HfTiBr6 [P-31m] was studied in EV93 (remark: doubtful: the k-mesh, or the interpolation on it, may be too coarse), where its spin polarization near E_F equals 61.81 % and its max. atomic spin moment m_s equals 0.563 μB.
MoNi3Cu4 [P-4m2] was studied in PET-OMat-S (machine-learned potential), where its volume equals 11.9 Å^3/atom.
A nanosheet of MnSeTe (parallel bilayer, Se-on-Te stacking) was studied in LDA (remark: doubtful), where its vacuum work function equals 4.83 eV.
TiNbAl2 [P4/mmm] (1 + 1 superlattice) was studied in PET-OMat-S (machine-learned potential), where its C44 equals 106.1 GPa, its Poisson's ratio ν_H in the Hill approximation equals 0.300, its polycrystalline longitudinal sound velocity equals 6.421 km/s, its transverse sound velocity v_t of the polycrystalline aggregate equals 3.433 km/s and its Debye temperature Θ_D from the average sound velocity equals 447.4 K.
Within r²SCAN, NiPtAuZn [P4/mmm] (2 + 2 superlattice) is found to have an E_f of -0.24 eV per atom.
BaCaCuZn4Ge3 [P-4m2] ((2,2) superlattice) was studied in HSE06, where its DOS within ~0.4 eV of E_F equals 0.270 states/eV per atom.
SrNiCuAu [Pc] ((2,2) superlattice) was studied in vdW-DF (remark: doubtful: it includes the strain energy of another functional's geometry), where its E_f equals -0.24 eV per atom.
Within r²SCAN, AlGaTe2 [P4/nmm] ((4,4) superlattice) is found to have a volume of 25.3 Å^3/atom.
TiTaRe4 [F-43m] was studied in TM, where its DOS within ~0.4 eV of E_F equals 1.107 states/eV per atom.
Within PBEsol, Mn10FeCo [Cmmm] (1 + 1 superlattice) (remark: doubtful) is found to have an E_f of -0.03 eV per atom.
HfTiNi3CuGa2 [P3m1] ((1,1) superlattice) was studied in LDA, where its DOS within ~0.4 eV of E_F equals 0.584 states/eV per atom.
Within PBEsol, YBiO3 [P3m1] ((1,1) superlattice) is found to have a volume of 14.3 Å^3/atom.
Hf2Zr2CN2 [I-4m2] ((1,1) superlattice) was studied in LDA+SOC (remark: doubtful: it includes the strain energy of another functional's geometry), where its E_f equals -1.50 eV per atom.
Within HSE06, MgZnC [R-3m] ((4,4) superlattice) is found to have a calculated band gap of 1.01 eV.
K2CAs2 [C2/m] was studied in PBEsol, where its reciprocal of the direction-averaged inverse hole effective mass equals 1.021 m_e.
Ta2WMn [P4/mmm] was studied in SevenNet-0 (machine-learned potential), where its modulus of rigidity (Hill average) equals 35.06 GPa, its VRH-averaged elastic modulus E equals 100.2 GPa, its C11 equals 318.2 GPa, its C12 equals 199.8 GPa, its C13 equals 201.6 GPa and its C33 equals 269.1 GPa.
TaCu2Pd [Pmmn] was studied in r²SCAN, where its DOS within ~0.4 eV of E_F equals 0.459 states/eV per atom.
Within SevenNet-l3i5 (machine-learned potential), LaYZn2As2O2 [P21/m] (2 + 2 superlattice) is found to have a volume of 18.6 Å^3/atom.
Within HSE06, KRbCu2C4 [P4/mmm] ((2,2) superlattice) is found to have a density of 2.540 g cm⁻³, an average nearest-neighbor distance of 1.886 angstrom, an a-axis length of 4.446 angstrom, a c of 19.82 angstrom, an average distance from Rb to its 8 nearest neighbors of 3.205 angstrom and an average distance from K to its 8 nearest neighbors of 3.205 angstrom.
HfTiRhAu3 [P4mm] ((2,2) superlattice) was studied in r²SCAN, where its density equals 14.98 g cm⁻³, its average nearest-neighbor distance equals 2.767 angstrom, its a-axis length equals 3.441 angstrom, its c equals 17.22 angstrom, its average distance from Hf to its 10 nearest neighbors equals 2.853 angstrom and its average distance from Ti to its 10 nearest neighbors equals 2.805 angstrom.
MgCo2In [P4/mmm] was studied in MACE-MPA-0 (machine-learned potential), where its volume equals 14.7 Å^3/atom.
Ta4Nb2Mo3W3 [R-3m] (1 + 1 superlattice) was studied in PBEsol, where its calculated band gap equals 0.00 eV.
Nb3Ti2Mo2 [R-3m] was studied in r2SCAN+D3(BJ), where its volume equals 16.6 Å^3/atom.
Within LDA, TiCo2Cu [P4/mmm] is found to have an E_f of -0.29 eV per atom.
Within PBEsol, ScTlCu2O4 [P-6m2] ((2,2) superlattice) is found to have a calculated band gap of 0.00 eV.
Within PBEsol, In2Au4BiSb [Amm2] (1 + 1 superlattice) is found to have an E_f of -0.13 eV per atom.
Within r2SCAN+rVV10, W2HfVS8 [Pmm2] (1 + 1 superlattice) (remark: doubtful: the average over energy may be far from the value at the Fermi level itself, and can even change the other way) is found to have a DOS within ~0.4 eV of E_F of 0.459 states/eV per atom.
In2AsP [P4/mmm] ((1,1) superlattice) was studied in r²SCAN, where its K_0 equals 77 GPa.
Ba2La4FeCo [R3m] ((1,1) superlattice) was studied in r²SCAN, where its density equals 5.347 g cm⁻³, its average nearest-neighbor distance equals 3.099 angstrom, its a-axis length equals 4.157 angstrom, its c equals 58.82 angstrom, its average distance from Co to its 6 nearest neighbors equals 2.785 angstrom and its average distance from Fe to its 6 nearest neighbors equals 2.764 angstrom.
CoAgCu4 [Amm2] (1 + 1 superlattice) was studied in optB88-vdW, where its magnetic moment per atom equals 0.23 μ_B/atom.
Within rSCAN, SrZrAs2 [P63/mmc] is found to have a DOS within ~0.4 eV of E_F of 0.167 states/eV per atom.
Within SevenNet-0 (machine-learned potential), Pd2AlCu [Pmmm] (3 + 3 superlattice) is found to have an E_f of -0.55 eV per atom.